formula  symmetry  functional  V/N [Å3/atom]
monoclinic Cd1 Mg5 S6  C2/m  PET-OMAD-S (machine-learned potential)  17.8